α-cristobalite SiO2(101) with 4.9 single silanols per nm², N atom (in C12H34HfN4; bonded to H, 2 C and Hf; donating an H bond to O; N-C 1.48 to 1.49 Å, N-Hf 2.41 Å) of reacted Hf(NEtMe)4 (turned into C12H34HfN4 (with H2 from the slab, on O)), coverage 0.61 per nm²; PBEsol ΔSCF on r2SCAN+rVV10 geometries (remark: its lab check passed, but had no case like this; other products may be lower); core-level N 1s binding energy (from the vacuum level of the adsorbate-free surface, calibrated to one measured line): 405.72 eV
β-Si3N4(10-10) with 4.5 NH2 and 4.5 NH per nm², surface N atom (bonded to 2 H and Si; accepting an H bond from N, donating an H bond to N; level with the surface's top heavy atom; one of 6 alike); r2SCAN ΔSCF on r2SCAN+rVV10 geometries (remark: its lab check passed, but had no case like this); core-level N 1s binding energy (from the vacuum level, calibrated to one measured line): 402.44 eV; core-level N 1s binding-energy shift (relative to the substrate's own line): 1.09 eV; initial-state part of the N 1s shift (relative to the substrate's own line): 0.15 eV; final-state (screening) part of the N 1s shift (relative to the substrate's own line): 0.94 eV
clean (100)-oriented TiN surface, N atom (bonded to 2 C and Hf, and to Ti of the surface; N-C 1.46 to 1.47 Å, N-Hf 2.20 Å, N-surface Ti 2.29 Å; one of 2 alike) of intact adsorbed Hf(NMe2)4, coverage 0.86 × 10¹⁴ cm⁻²; PBEsol ΔSCF on r2SCAN+rVV10 geometries (remark: its lab check passed, but had no case like this; the hole is probably overscreened in this small cell); core-level N 1s binding energy (from the Fermi level, calibrated to one measured line): 399.22 eV; core-level N 1s binding-energy shift (relative to the substrate's own line): 1.79 eV
hydroxyl-covered monoclinic HfO2(-111) with OH densities of 2.3 nm⁻² (terminal) and 2.3 nm⁻² (bridging), N atom (in C6H18HfN3O3; bonded to 2 C and Hf, and to Hf of the surface; one of 2 alike) of the adsorbed product of the step O-Hf(NMe2)3* + O3 → O-Hf(NMe2)2(NMeCH2-OOOH)* (earlier: Hf(NMe2)4 binds at O-H and loses NMe2 as HNMe2), coverage 0.76 × 10¹⁴ cm⁻²; r2SCAN ΔSCF on r2SCAN+rVV10 geometries (remark: its lab check passed, but had no case like this; the product may have lower forms); core-level N 1s binding energy (from the vacuum level of the adsorbate-free surface, calibrated to one measured line): 403.07 eV
am-Al2O3 with a surface OH concentration of 7.2 per nm², N atom (bonded to 2 C and Si, and to Al of the surface) of intact adsorbed SiH2(NMe2)2, coverage 0.90 × 10¹⁴ cm⁻²; r2SCAN ΔSCF on r2SCAN+rVV10 geometries (remark: its lab check passed, but had no case like this; one small patch, and a learned potential made the glass; the surface is metastable, as it has a lower form); core-level N 1s binding energy (from the vacuum level of the adsorbate-free surface, calibrated to one measured line): 404.81 eV
bare wurtzite ZnO(10-10), N atom (in C3H8N; bonded to 2 C, and to 2 Zn of the surface) of the adsorbed product of the step Hf(NEtMe)4 → Hf(NEtMe)3* + NEtMe*, coverage 0.75 per nm²; PBEsol ΔSCF on r2SCAN+rVV10 geometries (remark: its lab check passed, but had no case like this; the product may have lower forms); core-level N 1s binding energy (from the vacuum level of the adsorbate-free surface, calibrated to one measured line): 403.10 eV
hydroxylated monoclinic ZrO2(-111), with 4.5 bridging OH per nm², N atom (in C6H17N2OZr; bonded to 2 C and Zr) of the adsorbed product of the step O-Zr(NEtMe)3* + H2O → O-Zr(NEtMe)2(OH)* + HNEtMe (earlier: Zr(NEtMe)4 binds at O-H and loses NEtMe as HNEtMe), coverage 0.75 per nm²; r2SCAN ΔSCF on r2SCAN+rVV10 geometries (remark: its lab check passed, but had no case like this; the product may have lower forms); core-level N 1s binding energy (from the vacuum level of the adsorbate-free surface, calibrated to one measured line): 402.35 eV
monoclinic HfO2(010) sandwiched between TiN(001) electrodes, N atom (bonded to 4 Ti at 1.95 to 2.12 Å; 2.2 Å from the defect's centre; in the electrode's outer plane) at a Ti vacancy (in the electrode's outer plane) in a stack; PBEsol ΔSCF on r2SCAN geometries (remark: atoms' shifts narrowly missed their lab check; one small model of the interface; the stack has a lower, rebuilt form); core-level N 1s binding energy (from the Fermi level, calibrated to one measured line): 396.24 eV; core-level N 1s binding-energy shift (relative to the mean line inside the electrode without the defect): -1.02 eV; initial-state part of the N 1s shift (relative to the mean line inside the electrode without the defect): -0.91 eV; final-state (screening) part of the N 1s shift (relative to the mean line inside the electrode without the defect): -0.11 eV
clean (10-10)-oriented AlN surface, surface N atom (bonded to H and 3 Al; level with the adsorbate-free surface's top heavy atom) beside reacted HCl (split into Cl (on Al) and H (on N)), coverage 1.08 × 10¹⁴ cm⁻²; PBEsol ΔSCF on r2SCAN+rVV10 geometries (remark: its lab check passed, but had no case like this; other products may be lower); core-level N 1s binding energy (from the vacuum level of the adsorbate-free surface, calibrated to one measured line): 402.40 eV; core-level N 1s binding-energy shift (relative to the substrate's own line): 1.04 eV
bare Rh(111), N atom (in H3N2; bonded to 2 H and N, and to Rh of the surface) of the adsorbed product of the step N2H4 → NHNH2* + H* (N2H4 dissociates at a bond to H), coverage 1.01 per nm²; r2SCAN ΔSCF on r2SCAN+rVV10 geometries (remark: the product may have lower forms); core-level N 1s binding energy (from the Fermi level, calibrated to one measured line): 400.52 eV
bare Mo(110) slab, N atom (bonded to 2 C and Hf) of intact adsorbed Hf(NMe2)4, coverage 0.89 × 10¹⁴ cm⁻²; RPBE ΔSCF on r2SCAN+rVV10 geometries (remark: its lab check passed, but had no case like this; the hole is probably overscreened in this small cell; a charge-transfer final state, so the main line may lie higher); core-level N 1s binding energy (from the Fermi level, calibrated to one measured line): 398.29 eV
bare Cu(111) slab, N atom (bonded to O, and to 3 Cu of the surface) of intact adsorbed NO, coverage 1.14 × 10¹⁴ cm⁻²; PBEsol ΔSCF on r2SCAN+rVV10 geometries; core-level N 1s binding energy (from the Fermi level, calibrated to one measured line): 399.55 eV